DFT results

4.5×10²⁰ cm⁻³ Sn-doped SiC (polytype 3C, F-43m, C-site dopant fraction 0.926%), periodic charge-neutral doping, pristine r2SCAN lattice constants, SOC not included; TASK on r²SCAN geometries (remark: not checked against measurements); calculated mean energy of the Sn p level in the gap (above the valence band edge): 0.83 eV; calculated bottom of the Sn p level in the gap (above the valence band edge): 0.77 eV; calculated top of the Sn p level in the gap (above the valence band edge): 0.89 eV; filling of the Sn p level in the gap: 100 %; share on Sn of the Sn p level in the gap: 32 %